Pb7Ni8SiI8O48 (P1) / HSE06 (remark: the magnetic order is undecided) / largest atomic moment 1.71 μB / magnetisation 0.02 T / lead of parallel spins over the best other order -1 meV per magnetic atom
rhombohedral barium hafnium oxide Ba2Hf7O16 (R-3) / r2SCAN0 / computed least direct gap 7.00 eV / density 9.24 g/cm³ / energy above competing phases 47 meV/atom